First-principles data

La2Sc2Ge2N (I4/mmm), (100) surface, 4.4 Å film | PBEsol | γ_surf: 1.32 J/m2